DFT results

low-density amorphous InGaZnO4 (5.53 g/cm³), Ga atom (bonded to 4 O; 3.97 Å from the defect) at an O vacancy holding one H (charge +1; as H on metal; the missing O was bonded to 3 In and 1 Ga; nearest metals Ga at 1.9 Å, In at 2.5 Å, In at 2.5 Å, In at 2.6 Å and Ga at 3.3 Å) / LAK on r2SCAN geometries (remark: such values missed their lab check; a learned potential made the glass) / gallium-71 quadrupolar coupling C_Q: 23.7 MHz